Simulation summary

We ran r2SCAN on an O atom (bonded to 1 In and 2 Ga; 3.56 Å from the defect) at interstitial H (charge -1; as a hydroxyl; nearest metals In at 2.4 Å, In at 2.7 Å, In at 2.7 Å, In at 2.8 Å and In at 3.0 Å) in In-Ga-O in the amorphous phase (In:Ga at. ratio 1:2) (remark: such values missed their lab check; a learned potential made the glass; it may ionize in a larger cell; metals trap two of the electrons, and in HSE06 such forms are almost never as stable as charge +1; includes a lasting rearrangement of the glass) and found that its quadrupole coupling C_Q of ¹⁷O is 5.38 MHz and its field-gradient asymmetry η is 0.39.
We ran LDA on polar Pca2₁ Hf0.5Zr0.5O2 containing Gd on 6.25% of cation sites together with compensating O-site vacancies on 1.56% of O sites ((001) film at 0% biaxial strain, one quasi-random Hf15Zr15Gd2O63 cell) (remark: not checked against measurements) and found that its mean static permittivity (at fixed strain) is 23.0, its static permittivity normal to the film (at fixed strain) is 24.4, its mean optical permittivity is 5.26, its static permittivity along the long axis a (at fixed strain) is 20.0, its static permittivity along b (at fixed strain) is 24.6 and its static permittivity along the polar axis c (at fixed strain) is 24.4.
When a zinc–oxygen divacancy in wurtzite ZnO [P63mc, hexagonal] (in its lowest form at each charge) is calculated with DD-r2SCAN (remark: not checked against measurements), the relaxation volume (charge +2, Fermi level at the valence band top) is 15.4 Å³, the relaxation volume (charge +2, Fermi level at the conduction band bottom) is 20.3 Å³, the slope of the formation energy with tensile biaxial strain in the (001) plane (charge +2, Fermi level at the valence band top) is -208 meV/%, the slope of the formation energy with tensile strain under uniaxial stress along [100] (charge +2, Fermi level at the valence band top, minimum over orientations) is -60 meV/% and the slope of the formation energy with tensile strain under uniaxial stress along [100] (charge +2, Fermi level at the valence band top, maximum over orientations) is -51 meV/%.
When an O atom (bonded to 3 In and 1 Zn; 2.97 Å from the defect) at an O vacancy holding one H (charge +1; as H on metal; the missing O was bonded to 4 In; nearest metals In at 1.9 Å, In at 2.2 Å, In at 2.5 Å, Zn at 2.9 Å and In at 2.9 Å) in amorphous In-Zn oxide (In:Zn = 1:2) is calculated with r2SCAN (remark: not checked against measurements; a learned potential made the glass; without the cell's charged background, about 0.2 eV higher per unit of positive charge; with the core hole its sign may differ), the initial-state O 1s binding-energy shift (relative to its element's mean in the defect-free film) is 0.25 eV and the initial-state O 1s binding-energy shift (relative to the same atom without the defect) is 0.06 eV.